Computed values

Calculations on a Zn atom (bonded to 4 O; 3.59 Å from the defect) at an O vacancy (charge 0; the missing O was bonded to 1 In, 2 Ga and 1 Zn; nearest metals Ga at 1.6 Å, Ga at 1.7 Å, Zn at 1.8 Å, In at 2.8 Å and Ga at 3.2 Å) in amorphous In-Ga-Zn oxide (In:Ga:Zn = 1:3:6) with r²SCAN (remark: not checked against measurements; a learned potential made the glass; with the core hole its sign may differ) yield a Zn 1s BE shift (initial state only) vs. mean Zn BE of the defect-free film of 0.59 eV and a ΔEB(Zn 1s, initial state) with respect to the same site in the defect-free cell of 0.36 eV.

With r2SCAN+rVV10 on r2SCAN geometries, we obtain for gallium interstitial in hydrogenated SiCN glass, 39 at.% hydrogen (q = +2, midgap Fermi level, mean over the most stable site in each supercell) (remark: not checked against measurements; the glass is a bond-switching model; charge or spin leaves the guest in some cells) a formation energy in the Ga-rich limit (bulk Ga reference) of 3.82 eV and a solution energy relative to a free Ga atom of 0.79 eV.

Calculations on an O atom (bonded to 1 In, 1 Ga and 2 Zn; 3.78 Å from the defect) at interstitial H (charge +1; as a hydroxyl; nearest metals Zn at 2.3 Å, Ga at 2.4 Å, In at 2.5 Å, In at 2.8 Å and Zn at 3.0 Å) in amorphous InGaZnO4 (cooled at 3 K/ps) with LAK on r2SCAN geometries (remark: such values missed their lab check; a learned potential made the glass; includes a lasting rearrangement of the glass) yield a C_Q(¹⁷O) of -2.35 MHz.

Calculations on a Ni interstitial (Ni_i) in sinoite (disilicon dinitride oxide) with DD-RSH-CAM yield a nearest-neighbour Ni–O distance, charge state +2 of 2.16 Å, a nearest-neighbour Ni–N distance, charge state +1 of 2.17 Å, a nearest-neighbour Ni–N distance, charge state -1 of 2.03 Å, a nearest-neighbour Ni–N distance, charge state -2 of 2.02 Å and a nearest-neighbour Ni–N distance, charge state -3 of 2.07 Å.

Calculations on the dissociation step *CH2CNCH2 → *CH2CN + *CH2 on the (111) facet of Cu with harmonic transition-state theory on rev-vdW-DF2 (remark: this method missed its lab check on barriers) yield a log10(k1/s⁻¹), forward step, T = 200 °C of -0.1, a log10(k1/s⁻¹), forward step, T = 300 °C of 2.4, a log10(k1/s⁻¹), forward step, T = 400 °C of 4.2 and a common logarithm of the rate constant of the back reaction in s⁻¹ per site, at 300 °C and unit coverages of 6.0.

Calculations on the reaction aniline → C6H6N* + H* (by C-H scission) on clean Ta(110) surface (lateral cell area: 1.23 nm²) with rev-vdW-DF2//r2SCAN+rVV10 (remark: not checked against measurements) yield an adsorbed-product state energy with respect to the isolated reactants (with annealing of the surface) of -3.76 eV.

Calculations on the gas-phase dissociative ionization e⁻ + Ta(O)H(OiPr)2 → TaH(OiPr)2 + O⁺ + 2 e⁻ with ωB97M-V//ωB97X-D3(BJ) (remark: not checked against measurements; a ground state's spin is unsure) yield a minimum energy thermochemically required for the reaction at 0 K of 22.14 eV.

Calculations on a free-standing (111) film of 8 cation layers cut from cubic (Fm-3m) HfO2 (bare, held to its symmetry) with r2SCAN on r2SCAN+rVV10 geometries (remark: not checked against measurements; keeps its phase only while its symmetry is held) yield a surface energy (mean of both faces) of 1.08 J/m2, a relative energy ΔE referenced to monoclinic P21/c bulk of 419.1 meV per cation and a magnitude of the vacuum-level step across the film of 0.00 eV.

Calculations on the gas-phase dissociative ionization e⁻ + RuH2(CO)2 → RuH2(CO)⁺ (rearranged) + CO + 2 e⁻ with ωB97M-V//ωB97X-D3(BJ) (remark: not checked against measurements; unsure, as CCSD(T) disagrees; a ground state's spin is unsure) yield a minimum energy thermochemically required for the reaction at 0 K of 9.53 eV.

Calculations on the reaction SiC* → C* + Si* on Si-terminated tetragonal WSi2(112) with harmonic transition-state theory on rev-vdW-DF2 (remark: this method missed its lab check on barriers; the surface itself rearranges) yield a log10(k1/s⁻¹), forward step, T = 200 °C of 1.6, a log10(k1/s⁻¹), forward step, T = 300 °C of 3.5, a log10(k1/s⁻¹), forward step, T = 400 °C of 4.9 and a common logarithm of the rate constant of the back reaction in s⁻¹ per site, at 300 °C and unit coverages of 9.6.

With r2SCAN+rVV10//rev-vdW-DF2, we obtain for CH3OH adsorption on Ru/Si-terminated CsCl-type RuSi(110) (remark: the same calculation in rev-vdW-DF2 missed its lab check on binding energies) a harmonic free energy of adsorption at 10 Pa and 200 °C of 0.48 eV, a harmonic free energy of adsorption at 10 Pa and 300 °C of 0.71 eV and a harmonic free energy of adsorption at 10 Pa and 400 °C of 0.94 eV.

Calculations on the polar Pca2₁ phase of HfO2 with 6.25 cat.% Ce (stress-free, one Hf30Ce2O64 SQS, monodomain, 1 = long axis, 3 = polarization direction with fluorite as the nonpolar reference) with r2SCAN+rVV10 (remark: not checked against measurements) yield a piezoelectric modulus e33 of -1.49 C/m², a piezoelectric modulus e31 of -1.55 C/m², a piezoelectric modulus e32 of -1.47 C/m², a piezoelectric modulus e15 of -0.20 C/m² and a piezoelectric modulus e24 of 0.64 C/m².

With r2SCAN-D4//ωB97X-D3(BJ), we obtain for gaseous Ru(C2H4) (name: (ethylene)ruthenium) (remark: the singlet is spin-contaminated, so the true gap is probably about twice this) a singlet–triplet splitting ΔEST (singlet minus triplet, no ZPE) of 0.38 eV.

Calculations on Sr-substituted m-phase ZrO2 (P21/c) with a Sr cation fraction of 3.12% and a compensating O-vacancy fraction of 1.56% (film constrained in plane to the (001) net of the polar phase, biaxially strained by +2%, own lowest-energy orientation, alloy modeled by one Zr31SrO63 SQS) with r²SCAN (remark: not checked against measurements) yield a ΔE relative to the polar Pca2_1 film of -66.5 meV per formula unit.

Calculations on the Br-loss channel forming FeBr(CO)⁻ in DEA to gaseous FeBr2(CO) with B2GP-PLYP-D3(BJ)//ωB97X-D3(BJ) (remark: not checked against measurements) yield a minimum energy thermochemically required for the reaction at 0 K of 1.66 eV.

With harmonic transition-state theory on optB88-vdW//rev-vdW-DF2, we obtain for the reaction Rh(C2H4)2(Cp)* → Rh(C2H4)(Cp)* + C2H4* on Rh(111) precovered with 10.2 O per nm² (simulation cell of 1.57 nm² in the surface plane) (remark: the same calculation in rev-vdW-DF2 missed its lab check on clean surfaces' barriers; includes a transfer of charge that depends on the cell, and is probably overstated; may be too fast, as any rise to the separated fragments isn't counted) a log10(k1/s⁻¹), forward step, T = 200 °C of 9.7, a log10(k1/s⁻¹), forward step, T = 300 °C of 10.4 and a log10(k1/s⁻¹), forward step, T = 400 °C of 10.9.